Within vdW-DF-C09, Ca4Tl4S4BrCl3 (space group R3m) is found to have an average electron effective mass of 1.44 m_0. LaCrCl2F4 (space group I4/mmm) was studied in optPBE-vdW (remark: doubtful), where its average electron effective mass equals 1.00 m_0. Within TASK, MgHgS2 (space group Pmc21) is found to have an average electron effective mass of 0.28 m_0. B4P3N (space group Imm2) was studied in r2SCAN-L, where its average electron effective mass equals 0.41 m_0.